According to r2SCAN with HSE06 band edges, a Lu3Si5 contact on boron arsenide (001) (remark: this method failed a lab check: a barrier's change between two contacts on one III–V crystal; this method failed a lab check: a barrier's change between two nitrides or other such compounds on Si or Ge) has a φBn of 1.16 eV and a φBp of 0.597 eV. According to r2SCAN+rVV10 with HSE06 band edges, ruthenium aluminide (100)/magnesium oxide (100) (remark: this method failed a lab check: a barrier's change between two metals on one substrate) has a φBn of 3.16 eV and a φBp of 3.54 eV. At the r2SCAN+rVV10 with HSE06 band edges level, R-3m PtCoO2(0001) on Pm-3m Rb3AuO(110) (remark: this method failed a lab check: a barrier's change between two metals on one substrate) shows a φBn of 0.800 eV and a φBp of 0.173 eV. At the r2SCAN+rVV10 with HSE06 band edges level, TiIr3(100)/InGaAs2(001) [zincblende (100)] (remark: this method failed a lab check: a barrier's change between two metals on one substrate) shows a φBn of 0.326 eV and a φBp of 0.233 eV.